DFT results

PBEsol run on In diffusion along the Σ7 (21-30)[0001] symmetric tilt grain boundary in hcp Ru (remark: the same calculation in r2SCAN missed its lab check; may depend on the cell's width) finished: activation energy for diffusion along [4-510] (including any defect formation energy) = 4.78 eV, activation energy difference relative to bulk diffusion, along the easiest direction = -1.31 eV, E_a,gb(min) − E_a,bulk + ΔE_seg = -3.16 eV
RPBE+D4 run on carbon diffusion in the Rh lattice (remark: the same calculation in r2SCAN missed its lab check) finished: diffusion activation energy Q, including any defect formation = 1.83 eV
RPBE run on H diffusion along the bcc Mo Σ3[1-10](112) STGB (remark: the same calculation in r2SCAN missed its lab check) finished: activation energy for diffusion along [1-10] (including any defect formation energy) = 0.42 eV, activation energy for diffusion along [11-1] (including any defect formation energy) = 0.48 eV, activation energy difference relative to bulk diffusion, along the easiest direction = 0.27 eV, E_a,gb(min) − E_a,bulk + ΔE_seg = -0.26 eV
PBEsol run on H diffusion along the Σ3 (111)[1-10] symmetric tilt grain boundary in fcc Ir (remark: the same calculation in r2SCAN missed its lab check) finished: activation energy for diffusion along [1-10] (including any defect formation energy) = 0.40 eV, activation energy for diffusion along [11-2] (including any defect formation energy) = 0.40 eV, activation energy difference relative to bulk diffusion, along the easiest direction = -0.03 eV, E_a,gb(min) − E_a,bulk + ΔE_seg = -0.03 eV